When H diffusion along the coincidence interface of Ru(0001) with β-Si3N4(0001) (matched at 25:3 surface cells, rotated by 30°, Si3N4 strained by 2.6% and 2.6%) is calculated with r²SCAN (remark: this method missed its lab check; an idealized interface), the energy of substitutional H above the most favourable H configuration there is 1.34 eV and the relative stability of the H interstitial (energy above the lowest-energy H state there) is 0.00 eV.

We ran r²SCAN on hydrogen diffusion in the Ir lattice (remark: this method missed its lab check) and found that its energy of substitutional H above the most favourable H configuration there is 0.68 eV and its relative stability of the H interstitial (energy above the lowest-energy H state there) is 0.00 eV.